First-principles data

O adatom on Mo(111)
functional: rev-vdW-DF2
smallest bond length between O of the adsorbate and Mo of the surface: 2.03 Å